Calculated properties

- K2Sm2PaSe6 (space group C2/m): r²SCAN+rVV10 depth of the other spin channel's band edge below the valence band maximum 1.75 eV, CBM offset between the two spin channels 0.09 eV
- rhombohedral Fe3CrSn2(PO4)6 (space group R3): r²SCAN+U depth of the other spin channel's band edge below the valence band maximum 0.06 eV, CBM offset between the two spin channels 0.46 eV
- Ac2NpO6 (space group Pnnm): r²SCAN+U depth of the other spin channel's band edge below the valence band maximum 0.03 eV, CBM offset between the two spin channels 0.10 eV
- trigonal zinc iron oxide (space group P3m1): r²SCAN+U depth of the other spin channel's band edge below the valence band maximum 0.07 eV, CBM offset between the two spin channels 0.10 eV
- Ga2CrVO6 (space group R3): r²SCAN+U depth of the other spin channel's band edge below the valence band maximum 2.15 eV, CBM offset between the two spin channels 1.08 eV
- rhombohedral Cs4Ce3USe8 (space group R-3m): r²SCAN+rVV10 depth of the other spin channel's band edge below the valence band maximum 2.09 eV, CBM offset between the two spin channels 0.21 eV
- monoclinic Rb2CeNp2S6 (space group C2/m): r²SCAN+rVV10 depth of the other spin channel's band edge below the valence band maximum 1.72 eV, CBM offset between the two spin channels 0.77 eV
- monoclinic K2Pu2O7 (space group P21/m): r²SCAN+U depth of the other spin channel's band edge below the valence band maximum 0.74 eV, CBM offset between the two spin channels 0.51 eV